[r²SCAN+rVV10] TMS-functionalized SiO₂(101) (α-cristobalite, 2.4 OTMS and 2.4 OH per nm²), band of the bend of OH bonded to Si (mixed with the rock of CH3 bonded to Si; 2 modes per cell), 1.6 nm² supercell (remark: not checked against measurements; one of several forms of this termination; less sure, as it couples to atoms that were held): per-cell infrared absorption intensity for light polarized normal to the surface = 29 km/mol